Computed values

Calculations on a (0001)-oriented surface of aluminium selenide (P-3m1) with r²SCAN+rVV10 yield a surface energy of 0.13 J/m².
Calculations on a (001)-oriented surface of Hg1 P1 (C2/m) with r²SCAN+rVV10 yield a semilocal ionisation energy of 4.70 eV and a semilocal electron affinity of 4.53 eV.
With r2SCAN, we obtain for Sr6Co4O13 (Cmmm) a largest atomic moment of 2.86 μB, a magnetisation of 0.00 T and a lead of parallel spins over the best other order of -37 meV per magnetic atom.
Calculations on Zn14AuGaTi16O48 (R3) with HSEsol yield a volume of 10.0 Å³ per atom.
Calculations on a (110)-oriented surface of Co2 Mn1 Nb1 (Fm-3m) (slab: large) with r2SCAN yield an adsorption energy of O by r2SCAN of -1.963 eV.
With r²SCAN+rVV10, we obtain for the (111) surface of Na8SnSb4 (Fd-3m) a surface energy of 0.31 J/m².
With a hydrogen-like model (on r²SCAN+rVV10's band mass), we obtain for interstitial N in CdSb2 (I4122) (remark: a hydrogen-like estimate) a defect's donor level, below the conduction-band bottom of 0.00 eV.
With RPBE, we obtain for a (0001)-oriented surface of Al2 Ir3 Ti3 (R3m) an adsorption energy of H by RPBE of -0.36 eV.
With r2SCAN, we obtain for the (210) surface of Ta4Os (I4/m) a surface energy of 2.99 J/m².
With r²SCAN+U, we obtain for Ca2VO4 (Pbam) a volume of 11.9 Å³ per atom.
Calculations on B4 Gd2 O9 (P-1) with HSE06 yield a computed band gap of 7.21 eV.
Calculations on Mn2 Nb2 O9 Zn2 (P-3c1) with r2SCAN yield a computed band gap of 1.66 eV.
With the study of a defect (r²SCAN+rVV10, against HSE06's band edges), we obtain for interstitial Li in TiS3 (P21/m) a defect's formation energy in mid-gap, under the growth that favours it of 0.74 eV and an interstitial's formation energy in mid-gap, from its element of -1.64 eV.
Calculations on Ga1 O7 Sn2 Tb1 (P2_1/c) with r²SCAN+rVV10 yield an elongation of the equilibrium shape of 1.079, a flatness of the equilibrium shape of 1.18, a share of the equilibrium shape on its main form of face of 29 %, a mean surface energy of the equilibrium shape of 1.32 J/m², a formation energy of a 5 nm particle of -2.197 eV per atom and a sphericity of the equilibrium shape of 0.91.
With r²SCAN+U, we obtain for NiTi2O5 (Cmcm) a computed least direct gap of 2.52 eV.
With r²SCAN+rVV10, we obtain for a (010)-oriented surface of Cu2 Ga1 Te3 (Cc) a surface energy of 0.57 J/m².
With r2SCAN, we obtain for Ca1 Li2 Pt3 (P6/mmm) a formation energy of -0.77 eV per atom.
With r2SCAN, we obtain for the Si_{i} defect in Gd1 O2 Sc1 (R-3m) a volume that one added Si atom takes up of 8.7 Å³ and a change of the cell's net moment with one Si atom added of 1.65 μB.
With r2SCAN, we obtain for Pt3 Zr5 (P6_3/mcm) a volume of 19.9 Å³ per atom.
With r2SCAN, we obtain for Lu2 O5 Zr1 (P-1) (face: (-1 2 1)) a share of the equilibrium shape on {−121} of 22 %.
Calculations on the (11-22) surface of ScBe2 (P6/mmm) with r²SCAN+rVV10 yield a work function of 3.57 eV.
With r2SCAN, we obtain for a (301)-oriented surface of Au4 V1 (I4/m) a work function of 4.48 eV.
With HSE06, we obtain for BaZrTe3 (Pnma) a computed least direct gap of 0.34 eV.
Calculations on Nb2 Pd1 Sn1 (Immm) with r²SCAN+rVV10 yield a shear modulus of 51 GPa and a Young's modulus of 140 GPa.